Task: estimate the PBEsol result for LaScTaNbO8 (space group C2) (remark: doubtful: it includes the strain energy of another functional's geometry).
Answer: energy of mixing from LaScNb2O8 and LaScTa2O8 in the C2 structure 0.536 meV/atom